A Bi substitutional on Te (Bi_Te) (next to 3 Au, 1 Sb and 2 Sn) in AuSnSbTe3 in P21/m (on 1 of 12 sublattice sites) was studied in PBEsol, where its unit cell dimension a equals 8.339 Å, its b equals 4.235 Å, its c-axis length equals 9.995 Å, its mean dopant–neighbour distance over the 6 closest atoms equals 3.111 Å and its relative variation of the volume per atom equals 0.103 %.